Simulation summary

crystal; system; method; remark; result
amorphous In-Ga-Zn oxide (In:Ga:Zn = 2:1:3); In atom (bonded to 5 O at 2.01 to 2.32 Å), defect-free, quenched sample 2; HSE06 on r2SCAN geometries; "such values missed their lab check, which had only other elements; a learned potential made the glass"; C_Q(¹¹⁵In) 270 MHz
amorphous InGaZnO4 (cooled at 270 K/ps); "In atom (bonded to 6 O; 2.68 Å from the defect) at interstitial H (charge +1; as a hydroxyl; nearest metals Ga at 2.4 Å, Ga at 2.6 Å, In at 2.7 Å, In at 2.8 Å and Ga at 2.9 Å)"; r2SCAN; "such values missed their lab check, which had only other elements; a learned potential made the glass"; "C_Q(¹¹⁵In) 233 MHz; asymmetry ηQ of the quadrupole coupling tensor 0.78"
amorphous In-Ga-Zn oxide (In:Ga:Zn = 2:1:1); "In atom (bonded to 5 O; to 6 O without the defect; 2.59 Å from the defect) at interstitial H (charge -1; as a hydroxyl; nearest metals In at 2.5 Å, Zn at 2.6 Å, Ga at 2.6 Å, In at 2.6 Å and In at 3.0 Å)"; r2SCAN; "such values missed their lab check, which had only other elements; a learned potential made the glass; it may ionize in a larger cell; metals trap two of the electrons, and in HSE06 such forms are almost never as stable as charge +1; includes a lasting rearrangement of the glass"; "C_Q(¹¹⁵In) -161 MHz; asymmetry ηQ of the quadrupole coupling tensor 0.37"
amorphous phase of In-Ga-Zn-O with 4:1:1 cation stoichiometry; "In atom (bonded to 6 O; 3.36 Å from the defect) at interstitial H (charge -1; as H on metal; nearest metals Zn at 1.8 Å, In at 1.8 Å, In at 2.8 Å, Ga at 2.9 Å and In at 3.0 Å)"; r2SCAN; "such values missed their lab check, which had only other elements; a learned potential made the glass; usually not the lowest form at this charge"; "C_Q(¹¹⁵In) 72 MHz; asymmetry ηQ of the quadrupole coupling tensor 0.36"
am-In2O3; "In atom (bonded to 6 O; 3.56 Å from the defect) at an O vacancy (charge +2; the missing O was bonded to 3 In; nearest metals In at 2.1 Å, In at 2.1 Å, In at 2.3 Å, In at 3.5 Å and In at 3.6 Å)"; LAK on r2SCAN geometries; "such values missed their lab check, which had only other elements; a learned potential made the glass; includes a lasting rearrangement of the glass"; C_Q(¹¹⁵In) -142 MHz
amorphous In-Zn oxide (In:Zn = 1:3); "In atom (with a share of the trapped electrons; neighbours O at 2.08, 2.16 and 2.20 Å; nearest metal Zn at 2.57 Å; 4.0 Å from the defect) at interstitial H (charge -1; as a hydroxyl; nearest metals Zn at 2.2 Å, Zn at 2.3 Å, Zn at 2.4 Å, Zn at 2.6 Å and In at 2.8 Å)"; r2SCAN; "such values missed their lab check, which had only other elements; a learned potential made the glass; it may ionize in a larger cell; metals trap two of the electrons, and in HSE06 such forms are almost never as stable as charge +1"; "C_Q(¹¹⁵In) -392 MHz; asymmetry ηQ of the quadrupole coupling tensor 0.61"
amorphous phase of In-Ga-Zn-O with 10:1:1 cation stoichiometry; "In atom (bonded to 6 O; 3.26 Å from the defect) at interstitial H (charge -1; as H on metal; nearest metals Zn at 1.8 Å, In at 2.0 Å, In at 2.1 Å, Zn at 3.2 Å and In at 3.3 Å)"; r2SCAN; "such values missed their lab check, which had only other elements; a learned potential made the glass; usually not the lowest form at this charge"; "C_Q(¹¹⁵In) 152 MHz; asymmetry ηQ of the quadrupole coupling tensor 0.54"
amorphous phase of In-Ga-Zn-O with 1:2:1 cation stoichiometry; In atom (bonded to 6 O at 2.05 to 2.47 Å), quenched structure 4, no defects; HSE06 on r2SCAN geometries; "such values missed their lab check, which had only other elements; a learned potential made the glass; the sign means little, as η is near 1"; C_Q(¹¹⁵In) -172 MHz
amorphous phase of In-Ga-Zn-O with 3:1:2 cation stoichiometry; "In atom (bonded to 5 O; 3.98 Å from the defect) at interstitial H (charge +1; as a hydroxyl; nearest metals Ga at 2.7 Å, In at 2.8 Å, In at 2.8 Å, In at 2.8 Å and Zn at 2.9 Å)"; r2SCAN; "such values missed their lab check, which had only other elements; a learned potential made the glass; includes a lasting rearrangement of the glass"; "C_Q(¹¹⁵In) -181 MHz; asymmetry ηQ of the quadrupole coupling tensor 0.39"
amorphous phase of In-Ga-Zn-O with 2:1:2 cation stoichiometry; "In atom (bonded to 6 O; 3.37 Å from the defect) at an O vacancy holding one H (charge +1; as H on metal; the missing O was bonded to 1 In and 2 Ga; nearest metals Ga at 2.1 Å, Ga at 2.4 Å, In at 2.7 Å, Zn at 3.2 Å and Zn at 3.2 Å)"; HSE06 on r2SCAN geometries; "such values missed their lab check, which had only other elements; a learned potential made the glass"; C_Q(¹¹⁵In) -235 MHz
amorphous In-Zn oxide (In:Zn = 1:1); "In atom (bonded to 6 O; to 5 O without the defect; 2.87 Å from the defect) at an O vacancy holding two H (charge +2; as one H on metal and a hydroxyl; the missing O was bonded to 4 In; nearest metals In at 2.0 Å, In at 2.1 Å, In at 2.4 Å, In at 2.6 Å and In at 3.5 Å)"; r2SCAN; "such values missed their lab check, which had only other elements; a learned potential made the glass"; "C_Q(¹¹⁵In) -141 MHz; asymmetry ηQ of the quadrupole coupling tensor 0.66"
a-In-Ga-O (cation ratio In:Ga = 3:1); "In atom (with a share of the trapped electrons; neighbours O at 2.20, 2.22, 2.32 and 2.45 Å; nearest metal In at 3.05 Å; 3.1 Å from the defect) at interstitial H (charge -1; as a hydroxyl; nearest metals In at 2.6 Å, Ga at 2.6 Å, In at 2.8 Å, In at 2.8 Å and In at 3.1 Å)"; r2SCAN; "such values missed their lab check, which had only other elements; a learned potential made the glass; it may ionize in a larger cell; metals trap two of the electrons, and in HSE06 such forms are almost never as stable as charge +1; includes a lasting rearrangement of the glass; the sign means little, as η is near 1"; "C_Q(¹¹⁵In) 227 MHz; asymmetry ηQ of the quadrupole coupling tensor 0.90"
a-In-Zn-O (cation ratio In:Zn = 2:1); In atom (bonded to 6 O at 2.11 to 2.28 Å), quenched structure 2, no defects; LAK on r2SCAN geometries; "such values missed their lab check, which had only other elements; a learned potential made the glass"; C_Q(¹¹⁵In) 66 MHz
amorphous In-Ga-Zn oxide (In:Ga:Zn = 4:2:3); "In atom (bonded to 5 O; to 6 O without the defect; 3.96 Å from the defect) at an O vacancy (charge 0; the missing O was bonded to 1 In and 2 Ga; nearest metals Ga at 1.5 Å, In at 1.7 Å, Ga at 2.9 Å, In at 3.0 Å and Zn at 3.2 Å)"; LAK on r2SCAN geometries; "such values missed their lab check, which had only other elements; a learned potential made the glass"; C_Q(¹¹⁵In) -283 MHz
amorphous phase of In-Ga-Zn-O with 3:1:1 cation stoichiometry; "In atom (bonded to 5 O; 3.18 Å from the defect) at an O vacancy holding one H (charge +1; as H on metal; the missing O was bonded to 1 In and 3 Zn; nearest metals Zn at 2.0 Å, Zn at 2.1 Å, Zn at 2.4 Å, In at 2.5 Å and In at 3.0 Å)"; LAK on r2SCAN geometries; "such values missed their lab check, which had only other elements; a learned potential made the glass"; C_Q(¹¹⁵In) 254 MHz
amorphous phase of In-Ga-Zn-O with 1:3:2 cation stoichiometry; "In atom (bonded to 4 O and 1 H; to 5 O without the defect; 1.99 Å from the defect) at an O vacancy holding two H (charge +2; as one H on metal and a hydroxyl; the missing O was bonded to 2 In, 1 Ga and 1 Zn; nearest metals Ga at 1.7 Å, In at 2.2 Å, Zn at 2.6 Å, In at 2.7 Å and Ga at 3.7 Å)"; HSE06 on r2SCAN geometries; "such values missed their lab check, which had only other elements; a learned potential made the glass"; C_Q(¹¹⁵In) -326 MHz